DFT results

[HSE06 on r2SCAN geometries] am-InGaZnO4, O atom (bonded to 1 In and 2 Ga; 3.02 Å from the defect) at an O vacancy (charge +2; the missing O was bonded to 2 In and 1 Ga; nearest metals In at 2.3 Å, In at 2.5 Å, Ga at 3.0 Å, In at 3.2 Å and Ga at 3.4 Å) (remark: such values missed their lab check; a learned potential made the glass): NQCC C_Q for ¹⁷O = 5.83 MHz